First-principles data

We ran r²SCAN on a neutral strontium vacancy defect in cubic Pd3SrO4 (Pm-3n, no. 223) (strontium-rich environment) and found that its E_f is 7.3 eV.
We ran r2SCAN+U on a neutral bismuth vacancy defect in monoclinic Fe2Bi5O12 (C2/m, no. 12) (Bi-rich chemical potentials, position 4i, (x, y, z) = (0.31, 0, 0.15)) (remark: Another defect let the crystal relax to a form that is 2 meV per atom lower, so the crystal is unstable at 0 K) and found that its E_f is 5.1 eV.
We ran r2SCAN+rVV10 on a neutral O vacancy in alpha-SnO (P4/nmm) (O-rich) and found that its E_f is 4.3 eV.
We ran r²SCAN on a neutral Sn vacancy in Ca2SnO4 (Pbam) (Sn-rich) and found that its E_f is 10.9 eV.
When a neutral Si vacancy in Gd2Si2O7 (Pnma) (site 4c at 0.18 0.25 0.62, Si-rich) is calculated with r²SCAN, the E_f is 12.6 eV.
We ran r²SCAN on a neutral O vacancy in Li4TaNb3O12 (R3) (site 9b at 0.01 0.63 0.22, O-rich) and found that its E_f is 6.4 eV.
When a neutral O vacancy in KCoP3O9 (P-6c2) (site 12l at 0.07 0.41 0.12, O-rich) is calculated with r2SCAN+U, the E_f is 4.4 eV.
We ran r²SCAN on a neutral Sc vacancy in ScMnAl (Imma) (Sc-rich) and found that its E_f is 3.1 eV.
We ran r²SCAN on a neutral N vacancy in Sr3P3N7 (P2/c) (site 4g at 0.33 0.01 0.1, N-rich) and found that its E_f is 3.8 eV.
When a neutral strontium vacancy defect in triclinic Ti4SrO8 (P-1, no. 2) (strontium-rich environment) is calculated with r2SCAN+U, the E_f is 4.5 eV.
We ran r²SCAN on a neutral C vacancy in Zr2AlC MAX phase (P63/mmc) (C-rich) and found that its E_f is 3.3 eV.
We ran r²SCAN on a neutral indium vacancy defect in alpha′-InAg3 (indium-rich environment) and found that its E_f is 0.8 eV.